Calculations on NiBaPF (P4/nmm) with hybrid DFT (HSE06) yield a calculated band gap of 0.00 eV.
Calculations on Ga2Te4S (C2/m) with r²SCAN+D3(BJ) yield a calculated band gap of 0.49 eV.
With r²SCAN+SOC, we obtain for Cu2PdCoN (P4/mmm) (-4.5% biaxial strain in the (001) plane, other dimensions held) a calculated band gap of 0.00 eV.
With DFT-PBEsol, we obtain for LaNaTe2 (R-3m) a calculated band gap of 1.40 eV.